Simulation summary

LuSi2NbO8 (space group No. 82)
functional: SCAN+rVV10
remark: doubtful
electron effective mass: 5.54 m_0

AuLaS2 (space group No. 11), uniaxial [100] strain of +3.6%
functional: DFT (PBEsol)
volume: 30.8 Å^3/atom

AlGaZnNi (space group No. 216)
functional: optB88-vdW
enthalpy of formation: -0.04 eV atom⁻¹

SnAgPdHf (space group No. 216)
functional: DFT (PBEsol)
remark: without LO-TO splitting
ω_max(Γ): 137 cm^-1

CoRhMnSi (space group No. 216)
functional: HSE06 hybrid DFT
magnetic moment per atom: 1.27 Bohr magnetons per atom

Nb3Ta (space group No. 129)
functional: DFT-LDA
calculated energy band gap: 0.00 eV

Zn2Be2S3Te (space group No. 38), at 4 gigapascals
functional: HISS
calculated energy band gap: 2.86 eV

La2MgZnN (space group P4/mmm), at 3 GPa
functional: DFT (PBEsol)
wavenumber of the lowest-lying optical phonon at the Brillouin zone centre (negative if imaginary): 51.39 cm^-1